Formula & Symmetry & Method & D(EF) [per eV per atom] \\
\hline
PtRh5Mg6 & Immm & r2SCAN & 0.40 \\
Bi4In2Ra3 & C2/m & r2SCAN+rVV10 & 0.14 \\
MgY2La8 & C2/m & r2SCAN & 1.34 \\
AuRh2Ti3 & P4/mmm & r2SCAN & 0.77 \\
SnRh4La2P3 & P-4m2 & r2SCAN & 0.69 \\
AlCaSr & Cmcm & r2SCAN & 0.69 \\
InPd5Te & P4/mmm & r2SCAN & 0.40 \\
PdMg4Ba & Pmma & r2SCAN & 0.55 \\
Ti8BaS16 & P-3m1 & r2SCAN+rVV10 & 0.43 \\
Pd2ZrP2 & P-3m1 & r2SCAN & 0.65 \\
CrSi & P4/nmm & r2SCAN & 0.29 \\
Cr2Mo2V3 & C2/m & r2SCAN & 0.78 \\
Cr3C2 & Pnma & r2SCAN & 0.47 \\
Nb21S8 & I4/m & r2SCAN & 0.57 \\
AgLaSi & Immm & r2SCAN & 0.20 \\
Ag3RhMg6 & P2_1/m & r2SCAN & 0.32 \\
Ni2SbTe & Pbcm & r2SCAN & 0.51 \\
Ir4La2Ge3P & P-4m2 & r2SCAN & 0.36 \\
Pt4La3Ca3 & Amm2 & r2SCAN & 0.73 \\
Fe2VNbSb2 & Pm & r2SCAN & 0.011 \\
ZnCuPtTa & F-43m & r2SCAN & 0.27 \\
La5Sn3O & I4/mcm & r2SCAN & 0.47 \\
Au3PdSr2As4 & P-4m2 & r2SCAN & 0.37 \\
SnFe6V5 & Immm & r2SCAN & 0.70 \\